Formula, Space group, Method, Remark, Enthalpy of formation [eV per atom]
elpasolite Cs2NaInF6, -, SevenNet-l3i5 (machine-learned potential), -, -2.80
MgZn2AsClI2, Pm, PET-OMAD-S+D3(BJ) (machine-learned potential), -, -0.80
Sb2SSe2, C2/m, rVV10, -, -0.27
defect chalcopyrite ZnGa2Te4, I-4, r2SCAN, -, -0.47
Li2Mg2InGaO6, C2, RPA@r²SCAN, -, -2.40
V2PdN, R-3m, PBEsol, -, -0.83
Ba4Zn2BiAsSb2, Pm, PBEsol, -, -0.82
SrAg2Y, Fm-3m, LDA, -, -0.23
Hf4CoAg, P4/mmm, WC, doubtful: it includes the strain energy of another functional's geometry, -0.18
TaW2CN2, Cm, SevenNet-0 (machine-learned potential), -, -0.38
WNi2Cu, P4/mmm, r²SCAN+rVV10, -, 0.05
Cs2NaAlBr6, Fm-3m, vdW-DF-cx, doubtful: it includes the strain energy of another functional's geometry, -1.78
Pb2SbI, R-3m, SCAN+rVV10, -, -0.36
Mg5CdTe6, P31m, PET-OMat-S (machine-learned potential), -, -0.81
La4CuIn, P4/mmm, rev-vdW-DF2, doubtful: it includes the strain energy of another functional's geometry, -0.18
Sn7Pb, P-43m, PET-MAD-S 1.6 (machine-learned potential), -, 0.03
BaNbNiAs2, I-4m2, HSE06, doubtful: it includes the strain energy of another functional's geometry, -0.83
ZrRhNiZn, F-43m, HSE06, -, -0.63
KCa2InCl6, R3, LAK, doubtful: it includes the strain energy of another functional's geometry, -2.39
LiSb3O4F2, Amm2, r2SCAN, -, -1.75
Nb3VZn2C2, P3m1, PBEsol, -, -0.40
Al7P4SbAs2, P1, BEEF-vdW, -, -0.51
Mg5S4Te, R3m, HSE06, doubtful: it includes the strain energy of another functional's geometry, -1.40
Al3BP3Sb, P3m1, HSE06, -, -0.19
Ta3Al5, Fmm2, PBEsol, -, -0.11
Ta4CO3, Pm-3m, PBEsol, -, -0.99
CaRu3B2, P6/mmm, SCAN, doubtful: it includes the strain energy of another functional's geometry, -0.26
Hf2Zr2O, P-3m1, r²SCAN+D3(BJ), -, -1.07
AgMg2BO4, I-42m, HSE06, -, -2.14
SnZr3STe7, P3m1, rVV10, -, -0.74
Al5GaSn, P4/mmm, HSE06, -, 0.17
WRh2Al, I4/mmm, r2SCAN, -, -0.41